reaction Co(SiCl₃)(CO)₄(g) + e⁻ → Co(SiCl₃)(CO)₃⁺(g) + CO(g) + 2e⁻
functional: r2SCAN-D4//ωB97X-D3(BJ)
remark: not checked against measurements; the double hybrid and the other functionals disagree
thermochemical threshold energy at 0 K: 9.64 eV

Σ3 (111)[1-10] symmetric tilt grain boundary in CsCl-type RuAl
functional: DFT-r2SCAN
remark: not checked against measurements
grain boundary energy: 1.557 J/m²
excess volume per area: 0.43 Å

wurtzite-phase ZnO(0001) hydroxylated to a coverage of 5.6 bridge-bonded OH per nm², reaction O-H* + SiMe3(NMe2) → O-SiMe3* + HNMe2 (SiMe3(NMe2) = (dimethylamino)trimethylsilane), A = 1.08 nm², P = 10 Pa
functional: transition-state theory on r2SCAN+rVV10
remark: this method missed its lab check on sticking probabilities; a lower path may exist; includes a rearrangement of the surface; the polar slab has an unscreened field; with estimated vibrations
log10 of the net rate per site in s⁻¹, ignoring competing reactions (150 °C): -3.6
log10 of the net rate per site in s⁻¹, ignoring competing reactions (250 °C): -3.6
log10 of the net rate per site in s⁻¹, ignoring competing reactions (350 °C): -3.5
log10 of the net rate per site in s⁻¹, ignoring competing reactions (450 °C): -3.5

gaseous TiHF2⁺, singlet, cation of: difluorohydridotitanium
functional: ωB97X-D3(BJ)
Ti-H distance: 1.629 Å
Ti-F distance (center to ligand): 1.688 Å
F-Ti-F angle: 113 degrees
F-Ti-H angle: 103 degrees

Ta (tantalum metal) [Im3̄m], (110) slab, no reconstruction
functional: LDA on rescaled PBEsol geometries
remark: not checked against measurements
surface energy: 2.65 J/m2
experiment: Ta (Im-3m): mean surface energy 2.5 J/m² (solid-vapor, at the melting point)

gaseous TaCl5(NH2Me)
functional: PBE0-D3(BJ)
dipole moment: 4.62 D
HOMO energy: -8.47 eV
calculated HOMO-LUMO gap: 5.27 eV
zero-point energy: 197.1 kJ/mol
standard entropy at 298 K: 481 J/(mol K)
harmonic wavenumber of the strongest infrared band: 352 cm-1

MoO(NH₂)Cl₃*-to-MoO(HCl)(NH)Cl₂* conversion on Mo/N-terminated beta-Mo₂N(001)
functional: harmonic transition-state theory on RPBE//rev-vdW-DF2
remark: only an estimate, as no saddle converged
log10 of the forward rate constant in s⁻¹ (200 °C): -0.5
log10 of the forward rate constant in s⁻¹ (300 °C): 1.9
log10 of the forward rate constant in s⁻¹ (400 °C): 3.7
log10 of the backward rate constant in s⁻¹ (300 °C): 10.9

amorphous SiO2 with 4.1 OH per nm², reaction O-H* + Hf(MeCp)2Me(OMe) → O-Hf(MeCp)2Me* + MeOH (Hf(MeCp)2Me(OMe) = methoxo(methyl)bis(methylcyclopentadienyl)hafnium) at a full inhibitor layer of (dimethylamino)trimethylsilane (bound by SiMe3(NMe2) + H* → SiC3H9* + C2H7N; 2.8 per nm²), less one molecule per cell,, 1.45 nm² cell
functional: optB88-vdW//r2SCAN+rVV10
remark: not checked against measurements; an unconfirmed saddle; one patch of a glass that a learned potential made; the slab has a lower form
transition-state energy (relative to the separated reactants): -0.47 eV
activation barrier (from the adsorbed state): 0.79 eV
shift of the transition-state energy by the inhibitor (inhibited less uninhibited surface, each at its best site): 0.69 eV

gas-phase reaction Pt(CO)3(py) → Pt(CO)2(py) + CO, py: pyridine
functional: PBE0-D3(BJ)
Pt-C distance to the leaving ligand in the reactant: 1.915 Å
total Wiberg-Mayer bond order to the leaving ligand: 0.81
relaxed force constant of the bond that breaks: 247 N/m
Bader charge on the leaving ligand in the reactant: -0.14 e
electronic dissociation energy to unrelaxed fragments: 187 kJ/mol

elementary step CNH₂* + * → CNH* + H* on Ir(111)
functional: optB88-vdW//rev-vdW-DF2
remark: not checked against measurements
reaction energy (each species adsorbed separately): 0.40 eV

gas-phase ion-pair formation e⁻ + NiF(dmap) → NiF⁻ + dmap⁺ (rearranged) + e⁻, dmap: 1-dimethylamino-2-propoxo
functional: r2SCAN-D4//ωB97X-D3(BJ)
remark: not checked against measurements; a ground state's spin is unsure
thermochemical threshold energy at 0 K: 8.19 eV

Ge diffusion along the Σ9 (221)[1-10] symmetric tilt grain boundary in fcc Al
functional: RPBE
remark: the same calculation in r2SCAN missed its lab check
activation energy including any defect formation (along [1-10]): 0.61 eV
activation energy including any defect formation (along [11-4]): 0.76 eV
activation energy in the easiest direction minus the bulk's: -0.52 eV
activation energy in the easiest direction minus the bulk's, plus the segregation energy: -0.75 eV

freestanding ZrO₂ membrane with (110) faces and 6 cation layers, derived from the tetragonal P42/nmc polymorph, indexed using lattice constants 3.6 × 3.6 × 5.2 Å, double-sided O adsorption as peroxo species, +1 O per face per lateral cell of 26 Å²
functional: HSE06 on r2SCAN+rVV10 geometries
remark: not checked against measurements; it may have no barrier to the lower form; only metastable; the k-mesh can miss a band edge
electron affinity (from the bulk band edge, mean of both faces): 3.15 eV

amorphous hydrogenated silicon carbonitride (a-SiCN:H) containing 39 at.% hydrogen (Si₃₆N₂₂C₂₈H₅₄ model), reaction Si-C + HF → Si-F + H-C of one molecule with one Si-C bond, one 1.87 Å bond, chosen for its low-lying saddle point, between the attacked Si (bonded to 4 C) and the leaving C (bonded to 1 H and 3 Si, at 85°, 104° and 123° to the bond)
functional: r2SCAN on r2SCAN+rVV10 geometries
remark: not checked against measurements; the glass is a bond-switching model
energy of the molecule beside the bond before it reacts (relative to the free gas and the empty glass): -0.47 eV

the gas-phase reaction Rh(EtCp)(chd) + H2 → RhH(chd) + EtCpH, chd: 1,3-cyclohexadiene
functional: ωB97M-V//PBE0-D3(BJ)
remark: not checked against measurements; the saddle lies below the separated products; oxidative addition wasn't searched
activation enthalpy at 298 K (one step, from separated reactants): 191.7 kJ/mol
Gibbs energy of activation at 298 K and 1 bar (one step, from separated reactants): 225 kJ/mol
Gibbs energy of activation at 500 K and 1 bar (one step, from separated reactants): 249 kJ/mol
Gibbs energy of activation at 700 K and 1 bar (one step, from separated reactants): 273 kJ/mol

gas-phase dissociative electron attachment e⁻ + InH(OMe) → InH + OCH3⁻
functional: ωB97M-V//ωB97X-D3(BJ)
remark: not checked against measurements
thermochemical threshold energy at 0 K: 0.30 eV